DFT results

[DFT-PBEsol] FeAs4 (space group C2/m, #12): lowest optical phonon frequency at Γ (imaginary shown as negative) = 111.2 cm-1
[DFT-PBEsol] MgTaIrZn (space group F-43m, #216): lowest optical phonon frequency at Γ (imaginary shown as negative) = 112.9 cm-1
[DFT-PBEsol] Zr2Ge (space group P-62m, #189): lowest optical phonon frequency at Γ (imaginary shown as negative) = 100.4 cm-1
[MACE-MPA-0 (machine-learned potential)] Pt3Ag2 (space group I4/mmm, #139): lowest optical phonon frequency at Γ (imaginary shown as negative) = 55.35 cm-1
[DFT-PBEsol] MnCo2Ga8 (space group Cmmm, #65): lowest optical phonon frequency at Γ (imaginary shown as negative) = 77.62 cm-1
[DFT-PBEsol] YFePdSi2 (space group I-4m2): lowest optical phonon frequency at Γ (imaginary shown as negative) = 148.5 cm-1
[PET-OMAD-S (machine-learned potential)] AgCuIn2Se4 (space group I-42m, #121): lowest optical phonon frequency at Γ (imaginary shown as negative) = 38.59 cm-1
[PET-OMat-S (machine-learned potential)] K3LaBr6 (space group R-3): lowest optical phonon frequency at Γ (imaginary shown as negative) = 22.67 cm-1
[DFT-PBEsol] In3Se2 (space group Fdd2): lowest optical phonon frequency at Γ (imaginary shown as negative) = 43.21 cm-1
[EAM (force field)] Mg6Pt2Ag (space group P-3m1, #164): lowest optical phonon frequency at Γ (imaginary shown as negative) = 52.91 cm-1
[DFT-PBEsol] IrNiCu4 (space group P4/mmm, #123): lowest optical phonon frequency at Γ (imaginary shown as negative) = 79.23 cm-1
[DFT-PBEsol] PtAl4Ge (space group P4/mmm): lowest optical phonon frequency at Γ (imaginary shown as negative) = 105.9 cm-1
[DFT-PBEsol] Y2Rh2Zn (space group C2/c, #15): lowest optical phonon frequency at Γ (imaginary shown as negative) = 74.43 cm-1
[EAM (force field)] TiCuAl (space group P-6m2) (remark: doubtful: it relaxed to a cell whose proportions differ from the given one's by over 8%): lowest optical phonon frequency at Γ (imaginary shown as negative) = -59.59 cm-1
[DFT-PBEsol] Fe4CoSi (space group P4/mmm): lowest optical phonon frequency at Γ (imaginary shown as negative) = 150.9 cm-1
[PBEsol+D3(BJ)] ZrGe3 (space group Cmcm): lowest optical phonon frequency at Γ (imaginary shown as negative) = 46.05 cm-1
[DFT-PBEsol] RuAgO4 (space group P-1, #2): lowest optical phonon frequency at Γ (imaginary shown as negative) = 65.52 cm-1
[MACE-MPA-0 (machine-learned potential)] Ta4Mn (space group I4/m): lowest optical phonon frequency at Γ (imaginary shown as negative) = 102.0 cm-1
[SevenNet-l3i5 (machine-learned potential)] Sc3Zn2Ga (space group P4/mmm, #123): lowest optical phonon frequency at Γ (imaginary shown as negative) = 84.99 cm-1
[DFT-PBEsol] ordered AlAs0.25Sb0.75 (space group P3m1, #156): lowest optical phonon frequency at Γ (imaginary shown as negative) = 39.97 cm-1
[PET-MAD-S 1.6 (machine-learned potential)] La3RhAu (space group Cmcm, #63): lowest optical phonon frequency at Γ (imaginary shown as negative) = 34.73 cm-1
[MACE-MPA-0 (machine-learned potential)] ordered Zr0.75Ti0.25As (space group P3m1, #156): lowest optical phonon frequency at Γ (imaginary shown as negative) = 90.82 cm-1
[PET-OMAD-S (machine-learned potential)] ScPt2Zn (space group P4/mmm, #123): lowest optical phonon frequency at Γ (imaginary shown as negative) = 95.58 cm-1
[PET-OMat-S (machine-learned potential)] VCo2Si3 (space group R3m, #160): lowest optical phonon frequency at Γ (imaginary shown as negative) = 154.1 cm-1
[EAM (force field)] Mo5Ag (space group C2/m, #12): lowest optical phonon frequency at Γ (imaginary shown as negative) = 135.1 cm-1
[rVV10] In3Ga3SeTe5 (space group Cm): lowest optical phonon frequency at Γ (imaginary shown as negative) = 33.57 cm-1
[DFT-PBEsol] V2WSi6 (space group C222, #21): lowest optical phonon frequency at Γ (imaginary shown as negative) = 156.9 cm-1
[DFT-r2SCAN] Ca3Ag2Ge4 (space group C2/m, #12): lowest optical phonon frequency at Γ (imaginary shown as negative) = 28.71 cm-1
[DFT-PBEsol] Ru3GaAl2 (space group Cmmm, #65): lowest optical phonon frequency at Γ (imaginary shown as negative) = 87.98 cm-1
[PET-MAD-S 1.6 (machine-learned potential)] Pb4SnSe5 (space group C2/m, #12): lowest optical phonon frequency at Γ (imaginary shown as negative) = 28.87 cm-1
[DFT-PBEsol] KNaPH (space group P3m1): lowest optical phonon frequency at Γ (imaginary shown as negative) = 78.92 cm-1
[DFT-PBEsol] TiPdGe (space group P6_3mc, #186): lowest optical phonon frequency at Γ (imaginary shown as negative) = 94.72 cm-1